Simulation summary

a cubic GaN (110) slab model (rock salt, Fm-3m, 10 cation layers, no substrate) (3 adsorbed H2O per face in a 2×2 cell (50 Å²)) was studied in PBEsol on r2SCAN+rVV10 geometries (remark: not checked against measurements), where its energy of the crystal that it was cut from relative to the bulk wurtzite (P63mc) phase equals 873.2 meV per cation.